Q: What does transition-state theory on optB88-vdW//r²SCAN+rVV10 give for the reaction O-H* + Ru(EtCp)2 → O-Ru(EtCp)* + EtCpH (Ru(EtCp)2 = bis(ethylcyclopentadienyl)ruthenium) at a full inhibitor layer of acetic acid (bound by AcOH + OH* → C2H3O2* + H2O; 3.4 per nm²) on amorphous SiO2 with 4.1 OH per nm² (1.45 nm² cell, gas at 10 Pa) (remark: not checked against measurements; one patch of a glass that a learned potential made; the slab has a lower form; with estimated vibrations)?
A: The Arrhenius activation energy of the reaction from the adsorbed state at 250 °C is 2.81 eV, the log10 of the rate constant from the adsorbed state in s⁻¹ at 250 °C is -16.0, the log10 k$_{r}$ (reverse reaction, k$_{r}$ in s⁻¹) at 250 °C is 7.1, the log10 k in s⁻¹ for the product desorption step at 250 °C is 13.0 and the log10 of the reaction probability per surface collision at 250 °C is -24.4.

Q: What does r²SCAN-D4//ωB97X-D3(BJ) give for the reaction GaH(OH)$_{2}$(g) → Ga(OH)$_{2}$(g) + H(g) (remark: not checked against measurements)?
A: The bond cleavage energy at 0 K is 3.24 eV.

Task: estimate the r²SCAN result for a Zn atom (bonded to 3 O; 3.61 Å from the defect) at an O vacancy holding one H (charge +1; as H on metal; the missing O was bonded to 2 In and 1 Ga; nearest metals Ga at 1.9 Å, In at 2.4 Å, In at 2.9 Å, Zn at 3.3 Å and Zn at 4.0 Å) in amorphous InGaZnO$_{4}$ with a low mass density of 4.75 g cm⁻³ (remark: such values missed their lab check; a learned potential made the glass).
Answer: C_Q (e²qQ/h) of ⁶⁷Zn 48.2 MHz and electric field gradient asymmetry parameter 0.10

Q: What does r²SCAN+rVV10 give for a surface Al atom (bonded to F and 3 N; 1.8 Å below the surface's top heavy atom; one of 6 alike) of AlN(0001) with 0.75 F per top-layer Al atom (remark: the slab has an unscreened polarization field)?
A: The Al–F bond length is 1.84 Å, the d$_{min}$(Al–N) is 1.85 Å and the Al-N bond length (max) is 1.91 Å.